Calculated properties

crystal; space group; system; theory; remark; result; measured
RuNbO4; P21/c; -; PBE; -; magnetic moment 0.05 μB/atom; -
BaCaHf2O6; Amm2; -; PBEsol; -; electron effective mass 0.69 m_e; -
Mg2CdIn2SiO8; Cm; -0.8% biaxial strain in the (001) plane; PET-OMAD-S (machine-learned potential); -; volume 11.9 Å³/atom; -
Co3PbN; Pm-3m; -; WC; -; magnetic moment 0.58 μB/atom; -
rutile TiO2; P42/mnm; -; LDA; -; "density 4.396 g/cm³; mean distance to the nearest neighbour 1.928 Å; lattice constant a 4.548 Å; lattice constant c 2.917 Å; mean distance from the Ti site to its 6 nearest neighbours 1.937 Å"; density = 4.3 g/cm³ (rutile, specific gravity), a = 4.594, c = 2.958 Å (rutile, 298 K)
Li2SnTeO6; R3; -; PBE; -; bulk modulus 125 GPa; -
ScAlGa2N4; R3m; +0.8% biaxial strain in the (0001) plane; PBE; without LO-TO splitting; highest zone-center phonon 678 cm-1; -
ordered WSe0.25S1.75; R3m; -; PBE+D3(BJ); without LO-TO splitting; highest zone-center phonon 427 cm-1; -